hydroxylated α-cristobalite SiO2(101) (single silanols, 4.9 OH/nm²), reaction O-AlEt2* + NH2 → O-AlEt(CH2CH2)* + NH3 (hydrogen abstraction by a radical; following O-H* + AlEt3 → O-AlEt2* + C2H6; the grafted Al is bonded to one O and one OH of the surface), 1.63 nm² cell
functional: HSE06-D3(BJ)//r2SCAN+rVV10
theoretical HOMO–LUMO gap of the thin slab before reaction (including surface states): 5.11 eV
slab HOMO energy vs. vacuum before reaction: -6.53 eV
lowest unoccupied energy level of the starting slab with respect to vacuum: -1.42 eV
theoretical energy gap of the thin slab including surface states at the reaction's saddle point: 2.65 eV
theoretical E_LUMO − E_HOMO of the thin slab after the step (surface states counted, any volatile product removed): 2.85 eV
vacuum-referenced highest occupied level of the reacted slab once any volatile product has desorbed: -4.29 eV